DFT results

- ZnPb2SnTe4 (P2/m): MACE-MPA-0 (machine-learned potential) heat of formation -0.31 eV/atom
- Ba5Ga5Sn (P-6m2), ε_biax = +3.6% in the (0001) plane, all other strains zero: DFT-r2SCAN calculated band-gap energy 0.00 eV
- Ba2SrHgO4 (P2/m): PET-OMat-S (machine-learned potential) minimum optical phonon frequency ω_min at the Γ point (imaginary modes negative) -58.01 cm-1
- Fe2Rh5Pt (I4/mmm), -1.5% isotropic strain within the (001) plane: OFR2 magnetic moment 0.97 μ_B/atom
- CuHg2AlTe4 (Pmn2_1): PET-OMAD-S+D3(BJ) (machine-learned potential) (remark: without LO-TO splitting) highest-frequency Γ mode without LO–TO splitting 318 cm-1
- Sr3Bi2Se6 (R-3m): MACE-MPA-0+D3(BJ) (machine-learned potential) elastic stiffness c44 27.99 GPa, Poisson's ratio (Voigt–Reuss–Hill average) 0.268
- Ti2PdNiSi4 (Pm), uniaxial [010] strain of -2.4%: DFT-HSE06 near-Fermi-level density of states (DOS, window half-width ≈ 0.2 eV) 0.259 states/eV per atom
- Ti6MnCo (Cmmm): DFT-r2SCAN mass density 5.536 g/cm³, avg. NN distance rNN 2.625 Å
- MgHg5S2Te4 (P3m1), -1.2% isotropic strain within the (0001) plane: TM volume per atom 31.0 Å^3/atom
- Fe3Co4Ni5 (Pmm2), +0.5% isotropic strain within the (001) plane: PET-OMat-S (machine-learned potential) energy relative to the unstrained structure 0.339 meV per atom, mean in-plane stress σ∥ (positive = tensile) 0.984 GPa
- LaCoPb2 (Cmcm): DFT-PBEsol heat of formation -0.23 eV/atom
- Co3PdMn2 (Amm2): PBEsol+DMFT largest long-lived d-shell local moment in the paramagnetic state 1.929 Bohr magnetons, largest equal-time local magnetic moment of any d shell 2.760 Bohr magnetons, mass enhancement factor 2.430
- Cd3HgS2Te2 (Pm): DFT-HSE06 heat of formation -0.52 eV/atom
- CuBSSe (Cc), at 4 GPa: vdW-DF3-opt1 calculated band-gap energy 1.30 eV
- CTe2 (Cmce), at 2 GPa: DFT-HSE06 calculated band-gap energy 0.00 eV
- CO2-III (Cmce), at 4 GPa: rev-vdW-DF2 minimum optical phonon frequency ω_min at the Γ point (imaginary modes negative) 93.69 cm-1
- V3Ga3Al2 (Pmmm): DFT-r2SCAN heat of formation -0.21 eV/atom
- TiHf2VO8 (C222): WC near-Fermi-level density of states (DOS, window half-width ≈ 0.4 eV) 0.279 states/eV per atom, spin polarization ratio near the Fermi energy 94.42 %, highest spin moment of any atom 0.919 Bohr magnetons
- In4Pd6SnPb (C2/m), +0.5% isotropic strain within the (100) plane: DFT-r2SCAN a 13.98 Å, unit-cell edge length b 4.670 Å, unit-cell edge length c 8.218 Å, mass density 10.80 g/cm³, avg. NN distance rNN 2.793 Å, shortest bond length from Pd to its first coordination sphere 2.730 Å
- PdNi4Cu4In3 (P3m1), at 6 GPa: DFT-PBEsol near-Fermi-level density of states (DOS, window half-width ≈ 0.4 eV) 0.512 states/eV per atom
- SrO3 (P-42_1m): DFT-PBEsol volume per atom 12.2 Å^3/atom
- ZrVMoGa4 (I-4m2): DFT-r2SCAN heat of formation -0.42 eV/atom
- RuCu3Al8 (C222): DFT-PBEsol heat of formation -0.23 eV/atom
- In5AlP5Bi (P3m1): DFT-PBEsol near-Fermi-level density of states (DOS, window half-width ≈ 0.4 eV) 0.174 states/eV per atom